Calculated properties

At the DFT (r2SCAN) level, AgNO3 (R3m) shows an average ion-clamped dielectric constant of 3.30.

At the r2SCAN+rVV10 and r2SCAN level, Ag2CdSnSe2S2 (Fmm2) shows an average ion-clamped dielectric constant of 8.11.

According to DFT (r2SCAN), Ti4SrBa3O12 (I4mm, tetragonal) has an average ion-clamped dielectric constant of 5.47.

At the DFT (r2SCAN) level, MoTiBa3O8 (R3m, rhombohedral) shows an average ion-clamped dielectric constant of 3.65.